Simulation summary

Crystal	System	Theory	Remark	Result
decomposition of adsorbed Si(CH3)(OC(CH3)(CHC(CH3)(O))) to adsorbed SiOC(CH3)(CHC(CH3)(O)) and adsorbed CH3 on Cu(111)	-	r2SCAN+rVV10//rev-vdW-DF2	not checked against measurements	reaction energy (each species adsorbed separately) 1.03 eV
decomposition of surface-bound CH3Cl to surface-bound CH3 and chlorine adatom on Rh(211)	-	optB88-vdW//rev-vdW-DF2	not checked against measurements	reaction energy (each species adsorbed separately) -1.52 eV
cyclo[CH2CH2CH2CH2CH2]* to cyclo[CH2CH2CH2CH2CH]* + H* over Si-terminated C54-TiSi2(111)	-	RPBE//rev-vdW-DF2	not checked against measurements	reaction energy (each species adsorbed separately) 0.38 eV
Mo(C2H5)F3* → MoF3* + C2H5* on Mo(110)	-	rev-vdW-DF2	this method puts whole depositions too far uphill	reaction energy (each species adsorbed separately) -0.32 eV
CHCHCHC* dissociation into CHCHC* + CH* on the silicon-terminated (210) surface of HfSi (b < c < a setting)	-	r2SCAN+rVV10//rev-vdW-DF2	not checked against measurements	reaction energy (each species adsorbed separately) 0.22 eV
amorphous SiO2 with 4.1×10¹⁴ OH/cm²	reaction O-H* + Hf(NMe2)4 → O-Hf(NMe2)3* + HNMe2 (Hf(NMe2)4 = tetrakis(dimethylamido)hafnium) at a full inhibitor layer of 1,3-dimethylimidazol-2-ylidene (bound by IMe + H* → C5H9N2*; 0.7 per nm²), 1.45 nm² supercell	HSE06-D3(BJ)//r2SCAN+rVV10	not checked against measurements; one patch of a glass that a learned potential made; the slab has a lower form	reaction energy (from the separated reactants to the adsorbed products) -2.12 eV; reaction energy (from the separated reactants to the separated products) -2.06 eV
clean Ru(0001)	reaction TiCl4 → TiCl3* + Cl* at a full inhibitor layer of acetic acid (bound by AcOH → C2H3O2* + ½ H2; 7.6 per nm²), less one molecule per cell,, 1.57 nm² supercell	optB88-vdW//r2SCAN+rVV10	not checked against measurements; includes a rearrangement of the surface	reaction energy (from the separated reactants to the adsorbed products) -0.69 eV
amorphous Al2O3 with 7.2×10¹⁴ OH/cm²	reaction O-H* + SiMe2Cl2 → O-SiMe2Cl* + HCl (SiMe2Cl2 = dichlorodimethylsilane), 1.11 nm² supercell	HSE06-D3(BJ)//r2SCAN+rVV10	not checked against measurements; one patch of a glass that a learned potential made; the slab has a lower form	reaction energy (from the separated reactants to the separated products) -0.66 eV
bare W(110)	reaction SiH2I2 → SiH2I* + I* at a full inhibitor layer of aniline (bound by aniline → C6H6N* + ½ H2; 2.0 per nm²), less one molecule per cell,, 1.48 nm² cell	rev-vdW-DF2//r2SCAN+rVV10	not checked against measurements; other bonds change too	reaction energy (from the separated reactants to the adsorbed products) -4.84 eV
otherwise clean Si(001)-2×1, strained by −3.0% in its plane	reaction SiH3* → SiH2* + H* (decomposition of an adsorbed fragment; the group's H moves to a surface Si atom that is three or more bonds from its site, and its Si atom bonds to a surface Si atom that is two bonds from its site) at the two atoms of one dimer (Si-SiH3 and Si-H), 2.22 nm² cell	HSE06-D3(BJ)//r2SCAN+rVV10	not checked against measurements	reaction energy (to the product, at the best site found) -0.92 eV
otherwise uncovered (10-10) surface of GaN	reaction Ga(CH3)2* → GaCH3* + CH3* (decomposition of an adsorbed fragment; the group's CH3 moves to a surface Ga atom that is three or more bonds from its site, and its Ga atom bonds to a surface N atom that is two bonds from its site) at two bonded surface atoms (Ga-H and N-Ga(CH3)2), 1.32 nm² surface cell	ωB97M-V//r2SCAN+rVV10	not checked against measurements	reaction energy -0.16 eV; reaction energy (to the product, at the best site found) -0.31 eV
the reaction TaH3(Cp)* → TaH3* + (Cp)* on Si-terminated TaSi2(10-12)	-	rev-vdW-DF2	this method puts whole depositions too far uphill; the surface itself rearranges	reaction energy (each species adsorbed separately) 1.46 eV
the reaction NHN* → N2* + H* on Ni(111)	-	RPBE//rev-vdW-DF2	not checked against measurements	reaction energy (each species adsorbed separately) -1.27 eV
the reaction AlBrCl3* → AlCl3* + Br* on Al/Sc-terminated Al3Sc(111)	-	rev-vdW-DF2	this method puts whole depositions too far uphill	reaction energy (each species adsorbed separately) -0.69 eV
decomposition of surface-bound SiF3 to surface-bound SiF2 and fluorine adatom on Ir(111)	-	optB88-vdW//rev-vdW-DF2	not checked against measurements	reaction energy (each species adsorbed separately) 1.20 eV
NH2/NH-terminated amorphous Si3N4 (4.3 NH2/nm², 4.3 NH/nm²)	reaction [C5H7O2]* + WF6 → F* + [C5H7O2]WF5 at a full inhibitor layer of acetylacetone (enol) (bound by Hacac + NH2* → C5H7O2* + NH3; 3.4 per nm²), 1.16 nm² supercell	rev-vdW-DF2//r2SCAN+rVV10	not checked against measurements; its edge-sharing tetrahedra may be unusually reactive; one patch of a glass that a learned potential made; the slab has a lower form	reaction energy (from the separated reactants to the adsorbed products) -0.54 eV; reaction energy (from the separated reactants to the separated products) -0.17 eV